Calculated properties

## ThPbI6 (P-31c, #163), substitutional sulfur impurity at the iodine site (S_I), 1/24 substitution
r2SCAN meta-GGA results
ΔE_sub: 1.87 eV

## AlSeCl (P3m1, #156)
PBEsol+D3 results
computed VBM–CBM gap: 3.31 eV